Calculated properties

the reaction CH3NC(CH3)NCH2* → CH3NC(CH3)NCH* + H* on Ru(10-15) by RPBE//rev-vdW-DF2 → activation energy from the adsorbed reactant 1.25 eV, apparent activation barrier, referenced to the gas-phase reactant -1.07 eV
dissociation of adsorbed BHOC(CH$_3$)(CHC(CH$_3$)(O)) into acac* and BH* on Mo(111), acac: acetylacetonate by r2SCAN+rVV10//rev-vdW-DF2 (remark: the same calculation in rev-vdW-DF2 missed its lab check; the barrier may be too low, as DFT didn't follow the whole path) → activation energy from the adsorbed reactant 0.74 eV